Q: What does B3LYP-D4/C-PCM with 12 explicit outer waters give for the neutral complex [Al(C6H6NO6)(H2O)2] in water (octahedral, singlet, ligand bound by 1 amine N and 3 carboxyl O; ligand, in any protonation state: nitrilotriacetate)?
A: The average Al–O(carboxyl) bond length is 1.890 Å, the Al–N(ligand amine) distance (mean) is 2.112 Å, the average Al–OH₂ bond length is 1.873 Å, the number of solute–H···OH₂ hydrogen bonds to the outer waters is 4 and the number of H-bonds accepted by the solute from the outer waters is 5.

Task: estimate the B3LYP-D4/C-PCM with 12 explicit outer waters result for the [Al(C7H4O3)(H2O)4]⁺ cation in water (octahedral, singlet, ligand bound by 1 carboxyl O and 1 phenolic O; ligand, in any protonation state: salicylate).
Answer: average Al–O(carboxyl) bond length 1.844 Å, mean bond length from Al to the ligand's phenolic O 1.857 Å, average Al–OH₂ bond length 1.930 Å, number of solute–H···OH₂ hydrogen bonds to the outer waters 8 and number of H-bonds accepted by the solute from the outer waters 3